## Pt3Se4 in #166
r²SCAN+D4 results
bulk modulus B0: 64 GPa

## ZnHf4Se8 in #216
Meep, on r²SCAN results
dense-line contrast of the mask: 96.9 %
mask-induced best-focus difference between two pitches: 5.3 nm

## GaGeSe in #164
HSE06 with spin-orbit coupling where it matters results
CBM effective mass: 0.12 m_e

## ordered inverse spinel MgGa2O4(110) slab in #91
r²SCAN results
ionisation energy: 6.61 eV

## WO3 in #19
r²SCAN results
net magnetization: 0.00 Bohr magnetons per atom

## CuGaAlF7 in #9
the Bethe-Salpeter equation (on r²SCAN's bands) results
BSE-calculated electron–hole binding energy of the lowest-lying spin-singlet exciton: 1.908 eV
exciton singlet–triplet splitting: 744.2 meV
lowest bright exciton oscillator strength for optimally polarised light: 1.3 per nm³
first bright exciton's total oscillator strength: 0.43 per nm³
energy spacing from the lowest singlet exciton (S1) to the first nondark one: 1230 meV
energy separation from S1 to the first bright excitonic state: 1467 meV

## Cd5P2I4 in Pm
r²SCAN+rVV10 results
net magnetization: 0.00 Bohr magnetons per atom

## SbPo2Te2 in R-3m, (11-26) surface
r²SCAN+rVV10 results
surface energy γ: 0.26 J m⁻²

## Sr2CrVO6 in #225
r²SCAN+U results
net magnetization: 0.00 Bohr magnetons per atom

## MgZr4N6 in #12
GGA-PBEsol results
bulk modulus B0: 187 GPa

## In4Bi3 in Cmcm, (170) surface
r²SCAN+rVV10 results
surface energy γ: 0.47 J m⁻²

## Hg2WO4 in C2/c
r²SCAN with independent particles and HSE06's gap results
Abbe's number: 12.2
variation of the optical absorption onset with polarisation: 0.21 eV
high-frequency dielectric constant ε∞ in the independent-particle approximation: 5.21
theoretical maximum solar cell efficiency for a film 500 nm thick: 1.2 %
abs. coeff. (589 nm): 0.00 per μm

## Al2BiSb in #122
r²SCAN+rVV10 results
net magnetization: 0.00 Bohr magnetons per atom

## SnGeS2 in #11
Boltzmann equation in r²SCAN+rVV10 results
fractional contribution of intermode tunnelling to κph at T = 300 K from the phonon Boltzmann equation in r2SCAN: 6.47 %
κL anisotropy (max/min) at 300 K from the r²SCAN phonon BTE: 4.06
smallest principal value of the lattice thermal conductivity tensor at 300 K from the Boltzmann transport equation with r²SCAN: 1.14 W/(m K)
average frequency-normalised phonon linewidth at 300 K (Boltzmann transport, r2SCAN): 1.82 %
average κL at 300 K (BTE, r2SCAN): 2.37 W/(m K)

## AcCd2 in Imma
r²SCAN results
V/N: 29.6 Å^3/atom

## BeTeO4 in #82
HSE results
formation enthalpy: -1.38 eV/atom